Computed values

compound & symmetry & system & method & remark & result \\
\hline
TiVWMoS$_8$ & Pmm2 & - & PBE+D3(BJ) & - & mean distance from Ti to its 6 nearest neighbours 2.413 Å \\
Nb$_2$CSn MAX phase & - & Pb$_{\mathrm{Sn}}$, site fraction 1/8 & DFT-r2SCAN & - & density of states within about 0.4 eV of the Fermi level 0.466 states/eV per atom \\
Cs$_2$PbGeCl$_6$ & Fm$\bar{3}$m & - & DFT-r2SCAN & - & mean electron effective mass 0.22 m_e \\
Mn3Fe3Sb2P & P-6 & - & DFT (LDA) & doubtful: it includes the strain energy of another functional's geometry & energy of mixing from MnFeP and MnFeSb in the P-62m structure -8.504 meV/atom \\
Al3Ni & Pm-3m & (111) surface, 6.7 Å film & MACE-MPA-0 (machine-learned potential) & - & surface energy 0.71 J/m2 \\
Hg$_3$S$_2$Te & P3m1 & Mn$_{\mathrm{Hg}}$ (next to 3 S and 1 Te), site fraction 1/12 & DFT-r2SCAN & - & lattice constant a 4.316 Å; lattice constant c 10.65 Å; mean distance from the doped site to its 4 nearest neighbours 2.543 Å; change in volume per atom -1.441 % \\
CuFe (11$\bar{2}$0) surface & R$\bar{3}$m & d$_{slab}$ = 6.2 Å & DFT-PBEsol & - & mean distance to the nearest neighbour 2.421 Å; distance between the film's outermost nuclei 4.872 Å; shortest distance between two atoms 2.394 Å \\
B$_5$N$_2$P$_3$ (010) surface & Imm2 & d$_{slab}$ = 7.4 Å & DFT-PBE & - & work function 5.55 eV \\
W$_3$HfS$_8$ & P$\bar{6}$m2 & - & PBE+D3(BJ) & - & lattice constant a 3.234 Å; lattice constant c 24.18 Å \\
Li$_3$PSe$_3$S & Cm & - & DFT-HSE06 & - & computed band gap 3.08 eV \\
TiCo & Pm-3m & (110) surface, 12.5 Å film & DFT (LDA) & doubtful & work function 3.94 eV \\
Hf$_2$ZrGa & Pmm2 & - & DFT-r2SCAN & - & volume 20.5 Å³/atom \\
Cs$_4$Hg$_2$TeS$_3$ & Pm & - & PET-MAD-S 1.6 (machine-learned potential) & doubtful: the cell and its end members may not have kept one structure & energy of mixing from Cs2HgS2 and Cs2HgTe2 in the Pbam structure 9.965 meV/atom \\
TiNbSi$_4$ & Amm2 & Ge$_{\mathrm{Si}}$ (site 4 of 4), 5% Ge doping & DFT-PBE & - & density of states within about 0.4 eV of the Fermi level 0.399 states/eV per atom \\
BiSb$_3$Se$_3$Te$_3$ & Cm & - & LAK & doubtful: it includes the strain energy of another functional's geometry & formation energy -0.12 eV/atom \\
B$_3$N$_2$As (100) surface & Imm2 & d$_{slab}$ = 5.7 Å & DFT (LDA) & - & computed smallest direct gap 2.547 eV \\
NaSnP & P63mc & (11-20) surface, 5.9 Å film & TPSS & doubtful: it includes the strain energy of another functional's geometry & surface energy 0.51 J/m2 \\
BeGeAs$_2$ (11$\bar{2}$0) surface & R3m & d$_{slab}$ = 9.7 Å & DFT-PBE & - & electron affinity 4.81 eV \\
In2TeSe & R3m & sheet, 3 layers & PBE+D3(BJ) & doubtful & electron affinity 4.33 eV \\
orthorhombic Cu$_2$GeSe$_3$ (010) surface & - & d$_{slab}$ = 11.9 Å & DFT-PBE & - & mean distance to the nearest neighbour 2.374 Å; distance between the film's outermost nuclei 10.06 Å; shortest distance between two atoms 2.351 Å \\
BaCd$_2$Sb$_2$ (10$\bar{1}$1) surface & P$\bar{3}$m1 & d$_{slab}$ = 7.3 Å & DFT-PBEsol & - & electron affinity 3.20 eV \\
α-TiPt & - & neutral V$_{\mathrm{Ti}}$, 32-atom supercell & DFT-PBEsol & - & density of states within about 0.4 eV of the Fermi level 1.003 states/eV per atom \\
InGa2Sb3 & P3m1 & - & PET-OMat-S (machine-learned potential) & - & lowest optical phonon at the zone centre (negative if imaginary) 30.80 cm⁻¹ \\
SnGeSi2O8 & C2 & - & MACE-MPA-0 (machine-learned potential) & - & elastic Debye temperature 355.9 K \\
Pt$_8$In$_2$As & P4/mmm & - & DFT-PBEsol & - & density of states within about 0.4 eV of the Fermi level 0.467 states/eV per atom \\
InSbTe3 & R3m & sheet, 2 layers & DFT (LDA) & doubtful & work function 5.29 eV \\
W$_3$S$_4$Se$_2$ & Cm & ultrathin sheet, 2-layer & optB88-vdW & - & cleavage energy 0.48 J/m2 \\
La3ScGe3 & P-6m2 & - & DFT-PBE & - & volume 28.9 Å³/atom \\
NaMgVO4 & Cmcm & - & PW91 & doubtful: it includes the strain energy of another functional's geometry & formation energy -2.47 eV/atom \\
BiVS$_2$Se$_2$ & Pm & ultrathin sheet, 2-layer & PBE+D3(BJ) & - & work function 5.51 eV \\
In$_2$Ga$_2$AlP$_5$ & Cm & Pb$_{\mathrm{In}}$ (site 1 of 2), site fraction 1/6 & DFT-PBEsol & - & substitution energy 1.71 eV \\
Cs$_2$Te (001) surface & Pnma & d$_{slab}$ = 11.4 Å & DFT-PBEsol & - & surface energy 0.17 J/m2 \\